RbLiPdCl6 (P312) was studied in r²SCAN + spin-orbit coupling, where its valence spin splitting equals 57 meV and its conduction spin splitting equals 6 meV.
GaNi4Ti3 (P4/mmm, No. 123) was studied in r²SCAN, where its quadrupole coupling size (Ga) equals 2.55 MHz and its highest NQR line (Ga) equals 1.28 MHz.
Mg3ZnGa (C2/m) was studied in r²SCAN, where its states at the Fermi level equals 0.30 per eV per atom.
Within r²SCAN+rVV10, C16H36I8N4O4Pb3 (P-1, No. 2) is found to have an energy above hull of 136 meV/atom, a cohesive energy of 3.98 eV/atom, a density of 3.34 g/cm³ and a formation energy with spin-orbit coupling of -0.325 eV/atom.